Computed values

## grain boundary diffusion of P along the Σ7 (321)[-111] symmetric tilt boundary in fcc Ir
r2SCAN results
remark: this method missed its lab check
excess energy of P on a substitutional site over the most favorable P configuration there: 0.00 eV
energy of the P_Ir–v_Ir pair above the most favourable P configuration there: 0.90 eV
energy of the P interstitial/interstitialcy relative to the lowest-energy P configuration there: 0.08 eV